Calculated properties

chromic fluoride (CrF₃) (#167); LAK; magnetic moment per atom 0.75 Bohr magnetons per atom
Co₄Ti₃Fe (#229); PBEsol; magnetic moment per atom 0.61 Bohr magnetons per atom
Sn₂MnO₄ (#135); HSE06 (remark: not the ground state); magnetic moment per atom 0.43 Bohr magnetons per atom
La2FeAlO6 (I4/m), +3% biaxial strain in the (001) plane, other dimensions held; r2SCAN+rVV10 (remark: not the ground state); magnetic moment per atom 0.50 Bohr magnetons per atom